Calculated properties

alpha-LiGaO2, (11-20) surface plane, thickness t = 5.8 Å; LDA; ionization energy 6.28 eV